the gas-phase dissociative ionization e⁻ + GeF4(thf) → GeF3(thf) + F⁺ + 2 e⁻ (thf: tetrahydrofuran) was studied in r²SCAN-D4//ωB97X-D3(BJ) (remark: not checked against measurements), where its reaction threshold energy from thermochemistry at 0 K equals 22.73 eV.
*CH₃OH → *CH₃O + *H over Mo(111) was studied in harmonic transition-state theory on r²SCAN+rVV10//rev-vdW-DF2 (remark: the same calculation in rev-vdW-DF2 missed its lab check on barriers), where its log₁₀ of the forward rate constant kf (s⁻¹) at 200 °C equals 9.7, its log₁₀ of the forward rate constant kf (s⁻¹) at 300 °C equals 10.3, its log₁₀ of the forward rate constant kf (s⁻¹) at 400 °C equals 10.7, its log10 of the reverse rate constant in s⁻¹ at 300 °C, per site at unit coverages equals -1.5 and its log10 of the reaction probability per gas-surface collision at 300 °C equals 0.0.
The B_Sb defect in zinc-blende AlSb was studied in r²SCAN+rVV10, where its boron Bader net charge at a total defect charge of -2 equals -2.85 e.
The V_N-Al_Si associate in sinoite (Si₂N₂O) (charge -1, spin 1/2, about C1 symmetry, nucleus: Si with 1 O at 1.63 Å and 3 N at 1.70 to 1.73 Å, 2.95 Å from the atom with the most spin) was studied in PBEsol on HSE06 geometries (remark: the isotropic part lacks core polarization), where its isotropic hyperfine interaction with the ²⁹Si nucleus equals -32.4 MHz and its ²⁹Si anisotropic hyperfine parameter b (with A∥ = a + 2b) equals -2.13 MHz.